Computed values

Crystal & Symmetry & Case & Method & Calculated minimum direct band gap [eV] \\
\hline
CsAcSe2 & P63/mmc & +0.8% biaxial strain in the (11-20) plane & PBE0 & 4.163 \\